First-principles data

crystal; system; method; remark; result
acac adsorbed on Al/Ni-terminated NiAl(110); acac: acetylacetonate; RPBE//rev-vdW-DF2; the same calculation in rev-vdW-DF2 missed its lab check; ΔE_f (vs. CH4(g), H2O(g), H2(g)) 5.82 eV
SiCl on the (111) surface of copper; -; r²SCAN+rVV10//rev-vdW-DF2; the same calculation in rev-vdW-DF2 missed its lab check; ΔE_f (vs. SiH4(g), HCl(g), H2(g)) -1.17 eV
Ti(N(CH3)2)2 on Al-terminated Al3Ti(110); -; rev-vdW-DF2; this method missed its lab check; formation energy taking Ti(s), CH4(g), NH3(g) and H2(g) as the reference states 1.30 eV
Al2O3/GaN(0001) interface with a nearby oxygen vacancy; 1.1 Å into the amorphous Al2O3 from interface 1, the Ga face, (0001), of GaN against Al2O3, at a site bonded to 2 Al + 1 Ga, Fermi level at the VBM of GaN, against O2 molecules; r2SCAN; "one site in one model; not checked against measurements"; formation energy (q = 0) 5.97 eV
CH2C(CH2)CO on the (10-11) surface of ruthenium; -; r²SCAN+rVV10//rev-vdW-DF2; the same calculation in rev-vdW-DF2 missed its lab check; ΔE_f (vs. CH4(g), H2O(g), H2(g)) 3.29 eV
surface-bound Ru(C2H5)Cl(CO)3 on aluminum-terminated RuAl(100); -; rev-vdW-DF2; "this method missed its lab check; some starts fell apart, so it may be short-lived"; formation energy relative to Ru(s), CH4(g), H2O(g), HCl(g) and H2(g) 4.29 eV
CH3CCCCH2 on the (110) surface of molybdenum; -; optB88-vdW//rev-vdW-DF2; the same calculation in rev-vdW-DF2 missed its lab check; energy of formation from CH4(g) and H2(g) 3.63 eV
substitutional N at the O site in amorphous InGaZnO4; at an O site originally bonded to In at 2.06 Å, Zn at 2.16 Å, In at 2.21 Å, In at 2.24 Å, Fermi level at the conduction band minimum, against ½N2 and ½O2; HSE06 (relaxed in HSE06); "a learned potential made the glass; not checked against measurements, and a related check on crystals missed; one site in one model"; "defect formation energy, q = +1 6.41 eV; defect formation energy, q = 0 4.81 eV"
interstitial H near the interface of SiO2 on the polar faces of 4H-SiC (model 3); 5.0 Å into the 4H-SiC from interface 1, the Si face, (0001), of 4H-SiC against SiO2, bonded to 1 C + 1 Si at charge +1, bonded to 4 Si at charge -1, Fermi level at the VBM of 4H-SiC, against H2 molecules; HISS; "one site in one model; not checked against measurements"; "formation energy (q = +1) 0.22 eV; formation energy (q = 0) 3.18 eV"
Sc(acac)2 adsorbed on Al/Sc-terminated Al3Sc(111); acac: acetylacetonate; optB88-vdW//rev-vdW-DF2; the same calculation in rev-vdW-DF2 missed its lab check; formation energy taking Sc(s), CH4(g), H2O(g) and H2(g) as the reference states 3.72 eV
CH3CCHCCH2 on Al/Co-terminated CoAl(110); -; r²SCAN+rVV10//rev-vdW-DF2; "the same calculation in rev-vdW-DF2 missed its lab check; the slab's lower magnetic state isn't used"; energy of formation from CH4(g) and H2(g) 4.90 eV
interstitial O in a non-crystalline In-Ga-Zn mixed oxide (In:Ga:Zn = 1:4:1 by moles of metal); at a site where it rests at charge 0 as a peroxide ion, with O bonded to Ga at 1.84 Å, Zn at 2.04 Å, and O bonded to In at 2.22 Å, Ga at 2.28 Å, Fermi level at the conduction band minimum, against ½O2; HISS; "a learned potential made the glass; not checked against measurements, and a related check on crystals missed; one site in one model; includes a lasting rearrangement of the glass"; "defect formation energy, q = 0 1.12 eV; defect formation energy, q = -2 -2.84 eV"
adsorbed N(CH3)2 on Rh(111) with preadsorbed N at 6.0 atoms/nm²; 1.01 nm² cell; RPBE//rev-vdW-DF2; "the same calculation in rev-vdW-DF2 missed its lab check on clean surfaces; the layer has a lower arrangement that the search missed"; "ΔE_f (vs. CH4(g), NH3(g), H2(g)) 3.05 eV; adsorption energy difference from the bare surface (positive if weaker) 0.54 eV"
atomic H on Cl-precovered Ir(111) (6.8 Cl/nm²); 1.03 nm² cell; rev-vdW-DF2; this method missed its lab check on clean surfaces; "formation energy E_f with respect to gaseous H2 -0.46 eV; adsorption energy difference from the bare surface (positive if weaker) 0.04 eV"
BC adsorbed on Si-terminated IrSi(011) (axes b < a < c); -; rev-vdW-DF2; "this method missed its lab check; the surface itself rearranges"; ΔE_f (vs. BH3(g), CH4(g), H2(g)) 1.78 eV
interstitial O in amorphous In2O3; at a site where it rests at charge 0 as a peroxide ion, with O bonded to In at 2.20 Å, In at 2.49 Å, In at 2.58 Å, In at 2.65 Å, and O bonded to In at 2.21 Å, In at 2.27 Å, In at 2.31 Å, Fermi level at the conduction band minimum, against ½O2; HSE06; "a learned potential made the glass; not checked against measurements, and a related check on crystals missed; a single hole may be bound too weakly; one site in one model"; defect formation energy, q = -1 1.33 eV